DFT results

- reaction CH3CH2C(C)O* + O* → CH3CHC(C)O* + OH* on the Mo(321) surface: r2SCAN+rVV10//rev-vdW-DF2 (remark: the same calculation in rev-vdW-DF2 missed its lab check) barrier height from the separately adsorbed reactants 1.36 eV
- reaction between adsorbed cyclo[C(C(CH3)2)CHCHC(CH2)CHCH] and adsorbed O that yields adsorbed cyclo[C(C(CH2)(CH3))CHCHC(CH2)CHCH] and OH on Ru(0001): rev-vdW-DF2 (remark: this method missed its lab check; the barrier may be too low, as DFT didn't follow the whole path) barrier height from the separately adsorbed reactants 1.39 eV